Calculated properties

HSE06 hybrid DFT gives Rh at the Si position in zinc blende Ge₀.₅Si₀.₅ a highest stable charge of 1 e and a lowest stable charge of -1 e. ωB97M-V//r2SCAN+rVV10 predicts that the reaction O-H* + SiMe3Cl + NMe3 → O-SiMe3* + NMe3·HCl (first ligand exchange) on low-cristobalite SiO₂(101) with 4.9 single silanol groups per square nanometre (1.63 nm² cell) (remark: r2SCAN+rVV10 missed its lab check on barriers; a lower path may exist; the relay never takes the proton) has an activation barrier (from the adsorbed state) of 1.22 eV, a transition-state energy (relative to the separated reactants) of -0.22 eV and a reverse barrier (from the adsorbed products) of 1.19 eV. PBEsol on r2SCAN geometries gives Ir impurity in Rh (rhodium) (space group Fm-3m) (remark: the same calculation in r2SCAN missed its lab check on differences between solutes) an equilibrium activation energy of diffusion by vacancies, from its most stable site of 4.61 eV. B2GP-PLYP-D3(BJ)//ωB97X-D3(BJ) predicts that the gas-phase dissociative electron attachment e⁻ + InH(NEtMe) → InH⁻ + NEtMe (remark: not checked against measurements) has a thermochemical threshold energy at 0 K of 0.87 eV. HSE06 + Boltzmann transport with a constant relaxation time gives NaCl-type mercury telluride (r2SCAN structure) (remark: the same calculation in r2SCAN missed its lab check on Hall coefficients for a constant mean free path; without dispersion, so weakly bound layers or chains may lie too far apart; the lattice has imaginary phonons at 295 K in one or more functionals; the mean Hall coefficient's sign depends on the scattering that is assumed) an ordinary weak-field Hall coefficient at 295 K (negative if electron-like) of -2.95 ×10⁻¹⁰ m³/C. r2SCAN meta-GGA predicts that Nᵢ diffusion in bcc tantalum (path: the lowest for long-range travel) (remark: the same calculation in PBEsol missed its lab check) has a lowest principal value of the saddle's elastic dipole less the ground state's orientation average (positive if it expands the crystal) of 0.4 eV, a middle principal value of the saddle's elastic dipole less the ground state's orientation average (positive if it expands the crystal) of 4.7 eV and a highest principal value of the saddle's elastic dipole less the ground state's orientation average (positive if it expands the crystal) of 4.7 eV. PBE0-D3(BJ)//ωB97X-D3(BJ) predicts that the BiO⁻ + Cl dissociation channel of electron attachment to an isolated BiOCl molecule (remark: not checked against measurements) has a thermochemical threshold energy at 0 K of 1.58 eV. ωB97M-V without VV10//ωB97X-D3(BJ) predicts that gaseous Cu(acac)(C2H4) (name: (acetylacetonato)(ethylene)copper) has a dipole moment of 0.25 D. RPBE + transition-state theory with r2SCAN vibrations gives Al on Nb's site paired with one Nb vacancy in Al3Nb (space group I4/mmm) (D022 structure) (remark: the same calculation in r2SCAN missed its lab check on diffusion in compounds) a log10 of the defect's own diffusion coefficient in cm²/s at 300 °C (along c) of -45.8. r2SCAN+rVV10//rev-vdW-DF2 gives the reaction Mo(CH2CHCHCH2)3(g) + 12 H2O2(g) → Mo(s) + 12 CO2(g) + 21 H2(g) (remark: this method missed its lab check, putting depositions too far uphill) an electronic reaction energy of -31.14 eV, a reaction free energy with each gas at 1 bar (200 °C) of -46.38 eV, a reaction free energy with each gas at 1 bar (300 °C) of -48.74 eV and a reaction free energy with each gas at 1 bar (400 °C) of -51.13 eV. ωB97M-V//ωB97X-D3(BJ) gives the gas-phase dipolar dissociation e⁻ + CaS → Ca⁺ + S⁻ + e⁻ (remark: not checked against measurements) a thermochemical threshold energy at 0 K of 7.30 eV. RPA on r2SCAN's orbitals predicts that an excess Al atom in non-crystalline HfO₂ (charge +3, mean over cells) (remark: not checked against measurements; a learned potential made the glass; may be too low, as a lower state was found; a lower path may be missing; from 1 of 4 cells) has a change from r2SCAN in the barrier to migrate 10 Å from its lowest site of 0.05 eV. LAK predicts that Bi4 La3 Pt3 (space group I-43d) (r2SCAN structure) (remark: without dispersion, so weakly bound layers or chains may lie too far apart) has a mean Fermi velocity of 2.10 ×10⁵ m/s. transition-state theory on PBEsol with r2SCAN+rVV10's prefactor predicts that a single Cu adatom on bare InAs(110) (remark: the same calculation in r2SCAN+rVV10 missed its lab check on barriers; the adatom is metastable, as it's lower once it enters or rearranges the surface; the prefactor is assumed, and may be tenfold off) has a rate per path of hopping in the easiest direction (25 °C) of 6e+07 s⁻¹, a rate per path of hopping in the easiest direction (100 °C) of 4.8e+08 s⁻¹, a rate per path of hopping in the easiest direction (250 °C) of 5e+09 s⁻¹ and a rate per path of hopping in the easiest direction (400 °C) of 1.9e+10 s⁻¹. HSE06 hybrid DFT predicts that Ag at an interstitial site in alpha-gallium nitride (remark: a lower state may be missing; a charge may not be stable; a further charge may be stable; this method missed its lab check) has a highest stable charge of 1 e. DFT (PBEsol) predicts that randomly placed P atoms on W sites in W (space group Im-3m) (3.0 per 100 lattice sites) has a density of 19.3 g/cm³ and a volume change from the perfect crystal with as many sites (uncertain by 0.5 points or more) of -0.7 %.